{"compound": "Zr/1T-SnS2 monolayer with one upper-face S monovacancy (one Zr atom, no substrate)", "method": "rev-vdW-DF2 on r2SCAN+rVV10 geometries", "remark": "not checked against measurements; may not be converged; the highest hop lies on one face, not in the crossing; a lower state that displaces an atom of the sheet isn't counted", "barrier to pass through the sheet from its deepest site [eV]": 2.64}
{"compound": "single Ta atom on free-standing monolayer 1H-MoSe2 with a V_MoSe3 vacancy complex (one Mo and three neighbouring Se, cut from the upper face)", "method": "RPBE on r2SCAN+rVV10 geometries", "remark": "not checked against measurements; leaving the opening costs more", "barrier to pass through the sheet from its deepest site [eV]": 1.40}
{"compound": "one Y atom on free-standing monolayer 1H-MoTe2 with one Mo vacancy", "method": "RPBE on r2SCAN+rVV10 geometries", "remark": "not checked against measurements; leaving the opening costs more", "barrier to pass through the sheet from its deepest site [eV]": 4.45}
{"compound": "one O atom on free-standing graphene with a divacancy whose 4 rim atoms each carry one H", "method": "r2SCAN+rVV10", "remark": "r2SCAN+rVV10 missed the one such barrier measured; only between two bound sites, not for getting free; a lower state that displaces an atom of the sheet isn't counted", "barrier to pass through the sheet from its deepest site [eV]": 1.26}
{"compound": "one V atom on free-standing monolayer 1H-MoSe2 with O in place of one Se of the upper face", "method": "RPBE on r2SCAN+rVV10 geometries", "remark": "not checked against measurements; assumes that the spin changes freely; a lower state that displaces an atom of the sheet isn't counted", "barrier to pass through the sheet from its deepest site [eV]": 1.84}
{"compound": "Hf adatom on a free-standing 1H-WSe2 monolayer with two neighbouring V_Se2 column vacancies, top and bottom Se missing in each", "method": "rev-vdW-DF2 on r2SCAN+rVV10 geometries", "remark": "not checked against measurements; leaving the opening costs more; at its deepest site the atom has taken the place of one W, which it pushed off", "barrier to pass through the sheet from its deepest site [eV]": 1.39}
{"compound": "one Ta atom on free-standing monolayer 1T-SnS2 with two S vacancies, one in each face and as close as they can be", "method": "RPBE on r2SCAN+rVV10 geometries", "remark": "not checked against measurements; a lower state that displaces an atom of the sheet isn't counted", "barrier to pass through the sheet from its deepest site [eV]": 0.56}
{"compound": "one Re atom on free-standing monolayer 1T-TiS2 with two S vacancies, one in each face and as close as they can be", "method": "RPBE on r2SCAN+rVV10 geometries", "remark": "not checked against measurements; the empty opening is metastable; assumes that the spin changes freely; a lower state that displaces an atom of the sheet isn't counted", "barrier to pass through the sheet from its deepest site [eV]": 1.47}